Computed values

Q: What does HSE06, of the electrons alone, at long wavelengths give for orthorhombic Ca2BaF6 [Immm, No. 71]?
A: The birefringence Δn is 0.004 and the refraction index is 1.469.

Task: estimate the r2SCAN, of the electrons alone, at long wavelengths result for ThNBr [P4/nmm].
Answer: birefringence Δn 0.172 and refraction index 2.408